Simulation summary

We ran r2SCAN+D4 on Ca5SeS3Te [Cm] (on the lattice of Sr5SeS3Te) and found that its mean electronic relative permittivity is 4.695 and its long-wavelength refractive index (mean over directions) is 2.167.